Mg3Pd2AuGa3 [P-62m, No. 189], Cu(Mg) defect, 1/9 substitution by r2SCAN meta-GGA -> density of states within about 0.4 eV of the Fermi energy 0.310 states/eV per atom
SrFe2NAs [Cmcm, No. 63] by r2SCAN meta-GGA -> enthalpy of formation -0.34 eV atom⁻¹
Rb2AgTaS4 [Fddd, No. 70], (010) slab, 16.9 Å thick film by HSE06 hybrid DFT -> calculated Eg (direct) 2.922 eV
Nb2AlC MAX phase [P63/mmc], Ag substituting for Al, 1 in 8 by r2SCAN meta-GGA -> density of states within about 0.4 eV of the Fermi energy 0.393 states/eV per atom
Ag4Hg2SiGeS8 [Pm] by DFT (PBEsol) -> electron effective mass m* 0.10 m_e
KAg2PSe4 [I-42m, No. 121], (100) slab, 3.4 Å thick film by HISS -> valence band maximum below the vacuum level 6.20 eV
CuAl5 [P4/mmm, No. 123], Si(Al) defect (site 1 of 3), 1/20 substitution by DFT (PBEsol) -> ΔE_sub 0.34 eV
Pd4AsN7 [R3, No. 146] by SCAN (remark: doubtful: it includes the strain energy of another functional's geometry) -> energy of mixing ΔE_mix (reference states: PdN2 and PdAs2, both in space group Pa-3) 121.2 meV per atom